First-principles data

crystal  system  method  remark  log10 of an upper bound on the rate constant in s⁻¹ at 300 °C, in 100 Pa of N2
gas-phase reaction Sc(acac)3 → Sc(acac)2(CH3) + CH3C(O)CHCO  acac: acetylacetonate  transition-state theory on ωB97M(2)//ωB97M-V with Lindemann falloff  the same calculation in ωB97M-V missed its lab check on main-group rates; the saddle lies below the separated products; a bond opens before this saddle, over an unknown barrier  -14.0
gas-phase reaction Ru(chd)(CO)3 → Ru(CO)3 + chd  chd: 1,3-cyclohexadiene  a collision-limit estimate on ωB97M(2)//PBE0-D3(BJ) with Lindemann falloff  not checked against measurements  -7.1
gas-phase reaction SiCl3OC(CH3)(CHC(CH3)(O)) → SiCl3OC(CH3)(CHCO) + CH3  -  a collision-limit estimate on PBE0-D3(BJ) with Lindemann falloff  not checked against measurements  -13.6
gas-phase reaction SiHCl3 → SiHCl2 + Cl  -  a collision-limit estimate on r2SCAN-D4//PBE0-D3(BJ) with Lindemann falloff  not checked against measurements  -24.9
gas-phase reaction Al(acac)Cl2 → AlCl2 + acac  acac: acetylacetonate  a collision-limit estimate on PBE0-D3(BJ) with Lindemann falloff  not checked against measurements  -30.7
gas-phase reaction cyclo[CH(CH3)CH2CH2CH2CH2] → cyclo[C(CH3)CH2CH2CH2CH2] + H  -  a collision-limit estimate on ωB97M-V//PBE0-D3(BJ) with Lindemann falloff  not checked against measurements  -18.2
gas-phase reaction Ni(tmeda)Cl2 → Ni(tmeda)Cl + Cl  tmeda: tetramethylethylenediamine  a collision-limit estimate on ωB97M-V//PBE0-D3(BJ) with Lindemann falloff  not checked against measurements  -15.6
gas-phase reaction CH3C(CH2)NH2 → CH3C(CH2)NH + H  -  a collision-limit estimate on PBE0-D3(BJ) with Lindemann falloff  not checked against measurements  -16.5
the gas-phase reaction HfCp2Cl2 → HfCpCl2 + Cp  -  a collision-limit estimate on ωB97M(2)//PBE0-D3(BJ) with Lindemann falloff  not checked against measurements  -15.8
gas-phase reaction cyclo[C(CH2CH3)(SiH3)CHCHCHCH] → cyclo[C(SiH3)CHCHCHCH] + C2H5  -  a collision-limit estimate on ωB97M-V//PBE0-D3(BJ) with Lindemann falloff  not checked against measurements  -6.0
gas-phase reaction Ni(EtCp)2 → Ni(cyclo[C(CH2)CHCHCHCH])(EtCp) + CH3  -  a collision-limit estimate on ωB97M(2)//PBE0-D3(BJ) with Lindemann falloff  not checked against measurements  -6.0
gas-phase reaction Al(MeCp)I2 → AlHI2 + cyclo[C(CH2)CHCHCHCH]  -  transition-state theory on ωB97M-V//PBE0-D3(BJ) with Lindemann falloff  this method missed its lab check on main-group rates; a bond opens before this saddle, over an unknown barrier  -7.4
gas-phase reaction Si(CH3)3(N(CH3)2) → Si(CH3)3(NCH3) + CH3  -  a collision-limit estimate on PBE0-D3(BJ) with Lindemann falloff  not checked against measurements  -11.4
gas-phase reaction Al(CH3O)Cl2 → Al(HCHO)Cl2 + H  -  a collision-limit estimate on ωB97M(2)//PBE0-D3(BJ) with Lindemann falloff  not checked against measurements  -19.1
gas-phase reaction RuO3 → RuO2 + O  -  a collision-limit estimate on r2SCAN-D4//PBE0-D3(BJ) with Lindemann falloff  not checked against measurements; the program warned about an electronic state; the products need a change of spin  -30.2
gas-phase reaction CH2CHCHCHCCH → CH2CCHCHCCH + H  -  a collision-limit estimate on CCSD(T)//PBE0-D3(BJ) with Lindemann falloff  not checked against measurements  -20.0